First-principles data

Crystal & System & Functional & Remark & Shortest bond length C-H [Å] & Longest bond length C-H [Å] & Bond length C-N [Å] & Bond length C-C [Å] & Height above the adsorbate-free surface's top heavy atom [Å] \\
\hline
am-InGaZnO$_4$ with a surface OH concentration of 6.9 per nm² & C atom (in C8H20N2OTa; bonded to 2 H, N and C; one of 2 alike) of the adsorbed product of the step O-Ta(NtBu)(NEt2)2* + H2O → O-Ta(NtBu)(NEt2)(OH)* + HNEt2 (earlier: Ta(NtBu)(NEt2)3 binds at O-H and loses NEt2 as HNEt2), coverage 0.86 per nm² & r2SCAN+rVV10 & one small patch, and a learned potential made the glass; the surface is metastable, as it has a lower form; the product may have lower forms & 1.09 & 1.10 & 1.47 & 1.52 & 2.0 \\